Calculated properties

a-In-Ga-O (cation ratio In:Ga = 1:5), O atom (of a hydroxyl; neighbours Ga at 1.89 Å (which has 4 O), Ga at 1.91 Å (5 O); H at 0.972 Å; 0.97 Å from the defect) at interstitial H (charge -1; as a hydroxyl; nearest metals Ga at 2.5 Å, Ga at 2.6 Å, Ga at 2.8 Å, Ga at 3.0 Å and Ga at 3.2 Å) by r2SCAN meta-GGA (remark: not checked against measurements; a learned potential made the glass; metals trap two of the electrons, and in HSE06 such forms are almost never as stable as charge +1; includes a lasting rearrangement of the glass; without the cell's charged background, about 0.2 eV higher per unit of positive charge; with the core hole its sign may differ) → initial-state O 1s core-level shift (CLS) from the mean O binding energy in the defect-free film 1.26 eV, change in the atom's initial-state O 1s binding energy on introducing the defect 0.98 eV
binding of SO$_4$²⁻ to [Ca(H$_2$O)$_8$]²⁺ yielding [Ca(SO$_4$)(H$_2$O)$_7$] + H$_2$O in aqueous solution, ligand, in any protonation state: sulfate by PBE0-D3(BJ)/SMD//B3LYP-D4 with 12 explicit outer waters (remark: the same calculation in ωB97M-V/SMD missed its lab check; the method's mean absolute error on like measurements is 3.3 log units) → log10 of the complex formation constant at 25 °C 5.7
LaCl3(10-10), reaction La(SMe2)* + 3 Cl* → La vacancy + LaCl3(SMe2)(g) at a top La atom (originally bonded to 8 Cl), 1.96 nm² cell by rev-vdW-DF2//r2SCAN+rVV10 (remark: not checked against measurements) → etch product desorption energy 4.40 eV
polar orthorhombic HfO$_2$ [Pca2$_1$], nitrogen–scandium defect pair (N$_\text{O}$–Sc$_\text{Hf}$), +3 charge state, spin-1/2, at the O site with 3 Hf neighbors at an average distance of 2.10 Å, near-C1 symmetry by HSE06 hybrid DFT (remark: the electron may be partly the host's own) → sum of Hf atomic spin populations 0.02 electrons, sum of N atomic spin populations 0.57 electrons, sum of O atomic spin populations 0.40 electrons, sum of Sc atomic spin populations 0.01 electrons
Ge_1 on monolayer WS$_2$ by r2SCAN+rVV10 (remark: not checked against measurements) → energy of adsorption from the free atom (negative for stable adsorption) -1.164 eV
reaction TaCp2N* → TaCp2* + N* on N-terminated ε-TaN(10-11) by r2SCAN+rVV10//rev-vdW-DF2 (remark: this method puts whole depositions too far uphill; an adsorbate's ring lies on the surface, and has nearly left its metal) → reaction energy with each species adsorbed separately 0.12 eV
Nb$_4$N$_3$ [I4/mmm], silicon impurity atoms dissolved, chemical potentials bounded by the elemental phases or spontaneous vacancy formation, competing compounds not considered by RPBE on r2SCAN geometries (remark: the same calculation in r2SCAN missed its lab check) → activation energy for Nb-vacancy-mediated diffusion at equilibrium under Nb-rich conditions, referenced to the most stable site 4.49 eV, activation energy for Nb-vacancy-mediated diffusion at equilibrium under N-rich conditions, referenced to the most stable site 3.03 eV
ordered Hf$_{0.5}$Zr$_{0.5}$O$_2$ [Pc], aluminum–nitrogen defect pair (Al$_\text{Hf}$–N$_\text{O}$), polar orthorhombic phase, Hf and Zr in alternate (001) planes, charge +3, spin 1/2, on the O site with 2 Hf and 1 Zr at a mean 2.11 Å, about C1 symmetry, nucleus: Zr with 7 O at 2.09 to 2.28 Å, 3.19 Å from the atom with the most spin by r2SCAN on HSE06 geometries (remark: the isotropic part lacks core polarization; in a test radical the isotropic part was over 25% off the all-electron value) → axial hyperfine parameter b of ⁹¹Zr (defined by A∥ = a + 2b) -1.59 MHz
WC [P-6m2], WC-type structure, in tension along [2-1-13], other stresses relaxed by r2SCAN meta-GGA (remark: not checked against measurements; in r2SCAN an instability sets in before the peak) → nominal tensile strain at the stress maximum 17.5 %
a shorted capacitor of polar (Pca21) Hf0.5Zr0.5O2 (001) between RuAl(110) electrodes, 8 cation planes thick, ordered alloy, CsCl-type RuAl strained to fit the film, abrupt single-domain model, polarization counted from cubic fluorite, with 1/2 O added and 1/2 H added for each outermost cation at its top interface, at the bottom electrode by TASK on r2SCAN+rVV10 geometries (remark: the same calculation in r2SCAN+rVV10 missed its lab check; includes any change in the interface's bonding) → Φ$_n$(P away from electrode) − Φ$_n$(P toward electrode) -0.09 eV
Be-doped Ge (Fd-3m, 6.8×10²⁰ cm⁻³, 1.56 at.% substitutional Be), periodically repeated neutral dopants, lattice constants fixed at the undoped r2SCAN values, no SOC, L-point conduction band edge by LAK on r2SCAN geometries (remark: not checked against measurements) → position of the Γ conduction-band minimum relative to E$_c$ before doping 0.032 eV, Gamma-valley energy shift with respect to the CB edge due to doping 0.043 eV, energy of the Δ valley (0.81 of the way from Γ to X) above the conduction band minimum in the undoped host 0.301 eV, dopant-induced change in the offset from the band edge of the conduction valley at 0.81 of the Γ–X line -0.010 eV
extra Rh atom in H-free amorphous silicon oxycarbide with 9% C, q = -1, midgap Fermi level, mean over the most stable site in each supercell by r2SCAN+rVV10 on r2SCAN geometries (remark: not checked against measurements; the glass is a bond-switching model) → solution energy relative to bulk Rh 3.09 eV, insertion energy relative to an isolated Rh atom -2.70 eV
Mo(110) with no preadsorbed species, band of the symmetric C-H stretch of CH3 bonded to C (2 modes per cell) at the reacting site after the step Ru(dmbd)(CO)3 → Ru(dmbd)(CO)2* + CO* (dmbd = 2,3-dimethylbutadiene), in-plane cell area of 1.1 nm² by r2SCAN+rVV10 (remark: such values missed their lab check in r2SCAN+rVV10; the product may have lower forms) → intensity-weighted average harmonic wavenumber 3012 1/cm, anharmonic wavenumber estimated from a Morse potential 2885 1/cm, ν̃_harm with H replaced by ²H 2167 1/cm
bare (111)-oriented platinum surface, ordered monolayer of the phosphonic acid C7H9O3P (R-PO(OH)2 → RPO3H* + ½ H2, R = benzyl), surface density 5 molecules per nm², 2 in each cell by rev-vdW-DF2 → mean molecule–substrate bond count 2 per molecule, mean molecule–substrate oxygen–platinum bond distance 2.16 Å
diamond-cubic Ge [Fd-3m], vacancy of Ge next to interstitial H, in its lowest form at each charge by HSE06 hybrid DFT (remark: the spin is unsure) → ε(−/2−) − E$_v$ 0.45 eV, rate of change with pressure of E$_T$ − E$_V$ for the (-1/-2) level -2 meV/GPa, linear pressure coefficient of E$_{CBM}$ − ε(-1/-2) 54 meV/GPa
α-cristobalite SiO$_2$ (101) with a trimethylsiloxy grafting density of 2.4 nm⁻² and a surface OH density of 2.4 nm⁻², C atom (in a molecule with no bond to the surface; bonded to 3 H and C; one of 3 alike) of intact adsorbed tBuCOOH, adsorbed at a surface density of 0.61 × 10¹⁴ per cm² by r2SCAN ΔSCF on r2SCAN+rVV10 geometries (remark: not checked against measurements; one of several forms of this termination; at best metastable, as a reacted form is lower) → core-level C 1s binding-energy shift (relative to C bonded to 3 H and C in gaseous tBuCOOH, a mean over 3 such atoms) -0.75 eV, initial-state part of the C 1s shift (relative to C bonded to 3 H and C in gaseous tBuCOOH, a mean over 3 such atoms) -0.04 eV, final-state (screening) part of the C 1s shift (relative to C bonded to 3 H and C in gaseous tBuCOOH, a mean over 3 such atoms) -0.71 eV
a-In-Zn-O (cation ratio In:Zn = 5:1), In atom (bonded to 4 O; 2.84 Å from the defect) at an O vacancy (charge +2; the missing O was bonded to 4 In; nearest metals In at 2.3 Å, In at 2.7 Å, In at 2.7 Å, In at 2.8 Å and In at 3.4 Å) by r2SCAN meta-GGA (remark: not checked against measurements; a learned potential made the glass; without the cell's charged background, about 0.2 eV higher per unit of positive charge; with the core hole its sign may differ) → initial-state In 1s core-level shift (CLS) from the mean In binding energy in the defect-free film 0.56 eV, change in the atom's initial-state In 1s binding energy on introducing the defect 0.21 eV
amorphous phase of In-Ga-Zn-O with 2:1:3 cation stoichiometry, O atom (bonded to 2 In and 1 Ga; 2.68 Å from the defect) at an O vacancy (charge +2; the missing O was bonded to 2 In and 2 Zn; nearest metals In at 2.3 Å, In at 2.6 Å, Zn at 2.7 Å, Zn at 3.0 Å and Zn at 3.1 Å) by r2SCAN meta-GGA (remark: such values missed their lab check; a learned potential made the glass) → ¹⁷O quadrupolar coupling constant C_Q 3.32 MHz, EFG tensor asymmetry 0.03
V_O–H complex near the a-HfO$_2$/a-Al$_2$O$_3$ interface, 0.1 Å from interface 1 on the amorphous Al$_2$O$_3$ side by HISS (remark: one site in one model; the passivant doesn't stay bonded at the defect; its depth differs with its charge; the same calculation in HSE06 missed its lab check) → (+3/+1) charge transition level above the VBM of amorphous HfO$_2$ 4.05 eV
protolytic elimination of HI from SiH$_2$I$_2$ + HBr to form SiH$_2$BrI in the gas phase by transition-state theory with Eckart tunneling on CCSD(T)//ωB97X-D3(BJ) (remark: the same calculation in ωB97M-V missed its lab check on rates; its basis overbinds saddles with such heavy atoms, so the barrier is probably too low) → log10 of the bimolecular rate constant in cm³/(molecule·s) at 100 °C (high-pressure limit) -34.1, log10 of the bimolecular rate constant in cm³/(molecule·s) at 200 °C (high-pressure limit) -29.6, log10 of the bimolecular rate constant in cm³/(molecule·s) at 300 °C (high-pressure limit) -26.7, log10 of the bimolecular rate constant in cm³/(molecule·s) at 400 °C (high-pressure limit) -24.6
surface reaction Ir(CH$_2$CHCH$_2$)$_3$_ads → Ir(CH$_2$CHCH$_2$)$_2$(CH$_2$CCH$_2$)_ads + H_ads on Ir(211) with 2.2 × 10¹⁴ cm⁻² of preadsorbed CH$_2$CHCH$_2$, in-plane cell area 1.82 nm² by harmonic transition-state theory on RPBE//rev-vdW-DF2 (remark: may be too fast, as any rise to the separated fragments isn't counted; the reactant is unbound in this method, so this means little) → log₁₀ of the forward rate constant k$_f$ (s⁻¹) at 200 °C 3.8, log₁₀ of the forward rate constant k$_f$ (s⁻¹) at 300 °C 5.4, log₁₀ of the forward rate constant k$_f$ (s⁻¹) at 400 °C 6.5
β-Si$_3$N$_4$(0001) with 6.0 × 10¹⁴ Cl/cm² and 6.0 × 10¹⁴ NH/cm², etch step (*N)2(*NH)SiCl + H2O(g) → (*N)2SiCl(OH)···*NH2 (H2O adding across the Si-N back bond (to *NH)), simulation cell of 1.50 nm² by HSE06-D3(BJ)//r2SCAN+rVV10 with a CCSD(T) cluster correction (remark: not checked against measurements; other bonds change too; the product isn't quite the equation's) → product energy relative to the separated reactants 0.18 eV
the reaction NH* → H* + N* on Al-terminated Ni2Al3(10-11) by optB88-vdW//rev-vdW-DF2 (remark: the same calculation in rev-vdW-DF2 missed its lab check) → transition-state energy relative to the adsorbed reactant 1.39 eV
Ta [Im$\bar{3}$m], P substituting for Ta at a ⟨100⟩ edge dislocation, b = ⟨100⟩, line direction ⟨011⟩, slip plane (011), defect spacing of 9.3 Å along the line by r2SCAN on PBEsol geometries (remark: this method missed its lab check) → defect–dislocation binding energy, positive for attraction 3.07 eV
V at an W site in a-Ta$_{40}$W$_{35}$Si$_{25}$, mean value over the sites sampled by r2SCAN meta-GGA (remark: not checked against measurements; a learned potential made the glass; the electronic state varies in some hops; only 2 sites gave a value; sites were chosen for an easy hop of the host's atom) → energy barrier for hopping into an adjacent W vacancy 1.30 eV, excess activation energy of vacancy-mediated hopping over W's own (hop barrier difference less vacancy binding) -0.29 eV
bixbyite In2O3 [Ia-3], Al on In's site next to Mo on In's site, in its lowest form at each charge by DD-r2SCAN (remark: the supercell may bias an open shell's anisotropy; not checked against measurements) → lowest principal value of the elastic dipole tensor for q = +1, E$_F$ = E$_{VBM}$ (positive = expansive) -19.2 eV, intermediate principal value of the force dipole tensor (elastic dipole, positive for dilation of the crystal) in the +1 charge state, E$_F$ at the valence band top -16.8 eV, largest principal value of the elastic dipole tensor in charge state +1 with the Fermi level at the VBM (positive for lattice expansion) -15.6 eV
Rh(CH2CHCHCH2)Cp adsorbed on Rh(211) precovered with 7.3 CO per nm², in-plane cell area 1.78 nm² by RPBE//rev-vdW-DF2 (remark: the same calculation in rev-vdW-DF2 missed its lab check on clean surfaces; it binds differently on the clean surface) → adsorption energy difference from the bare surface (positive if weaker) 1.28 eV
aqueous conversion of [Ag(C2HO4)(H2O)2] (distorted T-shaped, singlet, ligand bound by 1 carboxyl O, protonated at carboxyl O) to [Ag(C2HO4)(H2O)] (T-shaped, singlet, ligand bound by 2 carboxyl O, protonated at carboxyl O), balanced by liquid water; ligand, in any protonation state: oxalate by PBE0-D3(BJ)/SMD//B3LYP-D4 with no outer waters (remark: not checked against measurements) → standard-state Gibbs free energy change (25 °C) -3.2 kJ mol⁻¹
C on Si's site with added H near the interface of pseudomorphic Si0.75Ge0.25 on Si(001), 3.4 Å deep in Si, measured from interface 1 by HSE06 hybrid DFT (remark: one site in one model; this method missed its lab check) → isotropic Si-29 hyperfine coupling constant of the atom with the largest spin density, charge state 0 -130.4 MHz
wurtzite BeO [P6$_3$mc], lithium–vacancy defect pair (Li$_\text{Be}$–Vac$_\text{O}$), net charge -1 e by r2SCAN meta-GGA (remark: leaves out electrons in basins with no nucleus) → average Bader charge of 4 Be atoms 2.8 Å from the defect center 1.72 e, Bader charge on a single O atom at 3.2 Å from the defect centre -1.74 e
elementary step SiCl$_3$N(C(CH$_3$)(NCH(CH$_3$)$_2$))(CH(CH$_3$)$_2$)(ads) → iPr-amd(ads) + SiCl$_3$(ads) on NiSi(010) with Ni/Si termination, indexed with axes b < a < c, iPr-amd: N,N'-diisopropylacetamidinate by optB88-vdW//rev-vdW-DF2 (remark: the same calculation in rev-vdW-DF2 missed its lab check; a lower, chelated state may have been missed; the path may rise further; only an estimate, as no saddle converged) → transition-state energy relative to the adsorbed reactant 0.99 eV
bare bixbyite Y2O3(111), reaction YCl3* + pyridine(g) → YCl3(py)* (py = pyridine) at a top Y atom (originally bonded to 5 O), 1.94 nm² cell by r2SCAN+rVV10 (remark: not checked against measurements; a state may be metastable) → reaction energy of the ligand uptake step -0.41 eV